Calculated properties

Formula  System  Method  Remark  Result
free-standing wz-GaN(0001) (bulk space group P6_3mc, thickness of 7 cation layers)  2×2 cell, with 3 × (OH⁻ added on the positive face and H⁺ added on the negative face), doped with 1 In for Ga per 35 Å² cell, dopants in the outermost cation layer at the polarization's negative face  r2SCAN+rVV10  not checked against measurements  average bond-vector distortion on doping, cation layer 1 counted from the P⁺ face 0.00 Å; average bond-vector distortion on doping, cation layer 2 counted from the P⁺ face 0.00 Å; average bond-vector distortion on doping, cation layer 3 counted from the P⁺ face 0.00 Å; average bond-vector distortion on doping, cation layer 4 counted from the P⁺ face 0.00 Å; average bond-vector distortion on doping, cation layer 5 counted from the P⁺ face 0.01 Å; average bond-vector distortion on doping, cation layer 6 counted from the P⁺ face 0.03 Å
unsupported (1̄11) nanosheet comprising 6 cationic layers of m-Hf₀.₅Zr₀.₅O₂ (P21/c)  Hf and Zr in alternate planes, bare, doped with 2 Ga for Hf and 1 O vacancy per 44 Å² cell, dopants in the second cation layer  r2SCAN+rVV10  not checked against measurements; includes a move of the O vacancy to the surface  mean change on doping in the bond vectors of cation layer 1, counted from the face near the dopants 0.92 Å; mean change on doping in the bond vectors of cation layer 2, counted from the face near the dopants 0.56 Å; mean change on doping in the bond vectors of cation layer 3, counted from the face near the dopants 0.21 Å; mean change on doping in the bond vectors of cation layer 4, counted from the face near the dopants 0.11 Å; mean change on doping in the bond vectors of cation layer 5, counted from the face near the dopants 0.06 Å; mean change on doping in the bond vectors of cation layer 6, counted from the face near the dopants 0.04 Å
freestanding (010)-oriented HfO₂ thin film 6 cation layers thick, cut from the ferroelectric orthorhombic Pca2_1 phase  polar axis c, 2×1 cell, bare, doped with 2 La for Hf and 1 O vacancy per 53 Å² cell, dopants in the outermost cation layer at the face with the higher vacuum level before doping  r2SCAN+rVV10  not checked against measurements; includes a lasting rearrangement of the host  layer-resolved mean bond-vector change on doping, cation layer 1 from the higher-E_vac face of the pristine film 0.87 Å; layer-resolved mean bond-vector change on doping, cation layer 2 from the higher-E_vac face of the pristine film 0.15 Å; layer-resolved mean bond-vector change on doping, cation layer 3 from the higher-E_vac face of the pristine film 0.04 Å; layer-resolved mean bond-vector change on doping, cation layer 4 from the higher-E_vac face of the pristine film 0.02 Å; layer-resolved mean bond-vector change on doping, cation layer 5 from the higher-E_vac face of the pristine film 0.01 Å; layer-resolved mean bond-vector change on doping, cation layer 6 from the higher-E_vac face of the pristine film 0.00 Å
freestanding (010)-oriented HfO₂ thin film 6 cation layers thick, cut from the ferroelectric orthorhombic Pca2_1 phase  polar axis c, 2×1 cell, bare, doped with 1 Si for Hf per 53 Å² cell, dopants in the middle layers  r2SCAN+rVV10  not checked against measurements  layer-resolved mean bond-vector change on doping, cation layer 1 from the higher-E_vac face of the pristine film 0.09 Å; layer-resolved mean bond-vector change on doping, cation layer 2 from the higher-E_vac face of the pristine film 0.15 Å; layer-resolved mean bond-vector change on doping, cation layer 3 from the higher-E_vac face of the pristine film 0.31 Å; layer-resolved mean bond-vector change on doping, cation layer 4 from the higher-E_vac face of the pristine film 0.23 Å; layer-resolved mean bond-vector change on doping, cation layer 5 from the higher-E_vac face of the pristine film 0.07 Å; layer-resolved mean bond-vector change on doping, cation layer 6 from the higher-E_vac face of the pristine film 0.03 Å
freestanding Hf₀.₅Zr₀.₅O₂ membrane with (001) faces and 6 cation layers, derived from the antipolar orthorhombic Pbca polymorph  indexed on a 10.0 × 5.2 × 5.1 Å cell, Hf and Zr in alternate planes, bare, doped with 2 Gd for Hf and 1 O vacancy per 53 Å² cell, dopants in the middle layers  r2SCAN+rVV10  not checked against measurements; the doped film is only metastable  average bond-vector change from doping in the 1-from-surface cation layer, both-face mean 0.22 Å; average bond-vector change from doping in the 2-from-surface cation layer, both-face mean 0.20 Å; average bond-vector change from doping in the 3-from-surface cation layer, both-face mean 0.29 Å
a free-standing (111) film of 6 cation layers cut from monoclinic (P21/c) HfO2  bare, doped with 2 Y for Hf and 1 O vacancy per 49 Å² cell, dopants in the outermost cation layer  r2SCAN+rVV10  not checked against measurements  mean change on doping in the bond vectors of cation layer 1, counted from the face near the dopants 0.42 Å; mean change on doping in the bond vectors of cation layer 2, counted from the face near the dopants 0.17 Å; mean change on doping in the bond vectors of cation layer 3, counted from the face near the dopants 0.03 Å; mean change on doping in the bond vectors of cation layer 4, counted from the face near the dopants 0.01 Å; mean change on doping in the bond vectors of cation layer 5, counted from the face near the dopants 0.01 Å; mean change on doping in the bond vectors of cation layer 6, counted from the face near the dopants 0.01 Å
freestanding (100)-oriented ZrO₂ thin film 6 cation layers thick, cut from the ferroelectric orthorhombic Pca2_1 phase  polar axis c, 1×2 cell, bare, doped with 1 Ce for Zr per 51 Å² cell, dopants in the middle layers  r2SCAN+rVV10  not checked against measurements; the doped film is only metastable  average bond-vector change from doping in the 1-from-surface cation layer, both-face mean 0.01 Å; average bond-vector change from doping in the 2-from-surface cation layer, both-face mean 0.04 Å; average bond-vector change from doping in the 3-from-surface cation layer, both-face mean 0.07 Å
6-cation-layer (0001) free-standing slab of La₂O₃ in the hexagonal P-3m1 phase  indexed on a 3.9 × 3.9 × 6.1 Å cell, 2×2 cell, bare, doped with 1 Si for La and 1 N for O per 53 Å² cell, dopants in the outermost cation layer  r2SCAN+rVV10  not checked against measurements; includes a lasting rearrangement of the host  mean change on doping in the bond vectors of cation layer 1, counted from the face near the dopants 1.62 Å; mean change on doping in the bond vectors of cation layer 2, counted from the face near the dopants 0.62 Å; mean change on doping in the bond vectors of cation layer 3, counted from the face near the dopants 0.26 Å; mean change on doping in the bond vectors of cation layer 4, counted from the face near the dopants 0.05 Å; mean change on doping in the bond vectors of cation layer 5, counted from the face near the dopants 0.02 Å; mean change on doping in the bond vectors of cation layer 6, counted from the face near the dopants 0.02 Å
unsupported (1̄11) nanosheet comprising 6 cationic layers of m-ZrO₂ (P21/c)  2×1 cell, bare, doped with 1 Si for Zr per 89 Å² cell, dopants in the outermost cation layer  r2SCAN+rVV10  not checked against measurements  mean change on doping in the bond vectors of cation layer 1, counted from the face near the dopants 0.40 Å; mean change on doping in the bond vectors of cation layer 2, counted from the face near the dopants 0.10 Å; mean change on doping in the bond vectors of cation layer 3, counted from the face near the dopants 0.05 Å; mean change on doping in the bond vectors of cation layer 4, counted from the face near the dopants 0.02 Å; mean change on doping in the bond vectors of cation layer 5, counted from the face near the dopants 0.01 Å; mean change on doping in the bond vectors of cation layer 6, counted from the face near the dopants 0.01 Å
a free-standing (01-12) film of 8 cation layers cut from α (corundum, R-3c) Al2O3  indexed on a 4.8 × 4.8 × 13.0 Å cell, 2×2 cell, bare, doped with 1 Y for Al per 97 Å² cell, dopants in the second cation layer  r2SCAN+rVV10  not checked against measurements  mean change on doping in the bond vectors of cation layer 1, counted from the face near the dopants 0.11 Å; mean change on doping in the bond vectors of cation layer 2, counted from the face near the dopants 0.13 Å; mean change on doping in the bond vectors of cation layer 3, counted from the face near the dopants 0.05 Å; mean change on doping in the bond vectors of cation layer 4, counted from the face near the dopants 0.03 Å; mean change on doping in the bond vectors of cation layer 5, counted from the face near the dopants 0.01 Å; mean change on doping in the bond vectors of cation layer 6, counted from the face near the dopants 0.01 Å
a free-standing (001) film of 6 cation layers cut from monoclinic (P21/c) ZrO2  2×1 cell, bare, doped with 2 Gd for Zr and 1 O vacancy per 54 Å² cell, dopants in the outermost cation layer  r2SCAN+rVV10  not checked against measurements  mean change on doping in the bond vectors of cation layer 1, counted from the face near the dopants 0.67 Å; mean change on doping in the bond vectors of cation layer 2, counted from the face near the dopants 0.30 Å; mean change on doping in the bond vectors of cation layer 3, counted from the face near the dopants 0.14 Å; mean change on doping in the bond vectors of cation layer 4, counted from the face near the dopants 0.07 Å; mean change on doping in the bond vectors of cation layer 5, counted from the face near the dopants 0.05 Å; mean change on doping in the bond vectors of cation layer 6, counted from the face near the dopants 0.04 Å
a free-standing (001) film of 6 cation layers cut from polar orthorhombic (Pca21) Hf0.5Zr0.5O2  polar axis c, Hf and Zr in alternate planes, 1×2 cell, with 2 × (OH⁻ added on the positive face and H⁺ added on the negative face), doped with 1 Ba for Hf and 1 O vacancy per 53 Å² cell, dopants in the outermost cation layer at the polarization's negative face  r2SCAN+rVV10  not checked against measurements  average bond-vector distortion on doping, cation layer 1 counted from the P⁺ face 0.00 Å; average bond-vector distortion on doping, cation layer 2 counted from the P⁺ face 0.01 Å; average bond-vector distortion on doping, cation layer 3 counted from the P⁺ face 0.02 Å; average bond-vector distortion on doping, cation layer 4 counted from the P⁺ face 0.06 Å; average bond-vector distortion on doping, cation layer 5 counted from the P⁺ face 0.29 Å; average bond-vector distortion on doping, cation layer 6 counted from the P⁺ face 0.63 Å
unsupported (001) nanosheet comprising 6 cationic layers of m-HfO₂ (P21/c)  2×1 cell, bare, doped with 1 Mg for Hf and 1 O vacancy per 53 Å² cell, dopants in the middle layers  r2SCAN+rVV10  not checked against measurements  average bond-vector change from doping in the 1-from-surface cation layer, both-face mean 0.05 Å; average bond-vector change from doping in the 2-from-surface cation layer, both-face mean 0.10 Å; average bond-vector change from doping in the 3-from-surface cation layer, both-face mean 0.25 Å
a free-standing (-111) film of 6 cation layers cut from monoclinic (P21/c) Hf0.5Zr0.5O2  Hf and Zr in alternate planes, 2×1 cell, bare, doped with 2 Y for Hf and 1 O vacancy per 88 Å² cell, dopants in the outermost cation layer  r2SCAN+rVV10  not checked against measurements  mean change on doping in the bond vectors of cation layer 1, counted from the face near the dopants 0.26 Å; mean change on doping in the bond vectors of cation layer 2, counted from the face near the dopants 0.06 Å; mean change on doping in the bond vectors of cation layer 3, counted from the face near the dopants 0.02 Å; mean change on doping in the bond vectors of cation layer 4, counted from the face near the dopants 0.01 Å; mean change on doping in the bond vectors of cation layer 5, counted from the face near the dopants 0.01 Å; mean change on doping in the bond vectors of cation layer 6, counted from the face near the dopants 0.00 Å
unsupported (001) nanosheet comprising 6 cationic layers of m-Hf₀.₅Zr₀.₅O₂ (P21/c)  Hf and Zr in alternate planes, 2×1 cell, bare, doped with 1 Ce for Hf per 53 Å² cell, dopants in the outermost cation layer at the face with the lower vacuum level before doping  r2SCAN+rVV10  not checked against measurements  layer-resolved mean bond-vector change on doping, cation layer 1 from the higher-E_vac face of the pristine film 0.00 Å; layer-resolved mean bond-vector change on doping, cation layer 2 from the higher-E_vac face of the pristine film 0.00 Å; layer-resolved mean bond-vector change on doping, cation layer 3 from the higher-E_vac face of the pristine film 0.01 Å; layer-resolved mean bond-vector change on doping, cation layer 4 from the higher-E_vac face of the pristine film 0.01 Å; layer-resolved mean bond-vector change on doping, cation layer 5 from the higher-E_vac face of the pristine film 0.05 Å; layer-resolved mean bond-vector change on doping, cation layer 6 from the higher-E_vac face of the pristine film 0.14 Å
free-standing wz-AlN(101̄0) (bulk space group P6_3mc, thickness of 6 cation layers)  3×2 cell, bare, doped with 1 Sc for Al per 92 Å² cell, dopants in the second cation layer  r2SCAN+rVV10  not checked against measurements  mean change on doping in the bond vectors of cation layer 1, counted from the face near the dopants 0.06 Å; mean change on doping in the bond vectors of cation layer 2, counted from the face near the dopants 0.05 Å; mean change on doping in the bond vectors of cation layer 3, counted from the face near the dopants 0.02 Å; mean change on doping in the bond vectors of cation layer 4, counted from the face near the dopants 0.00 Å; mean change on doping in the bond vectors of cation layer 5, counted from the face near the dopants 0.00 Å; mean change on doping in the bond vectors of cation layer 6, counted from the face near the dopants 0.00 Å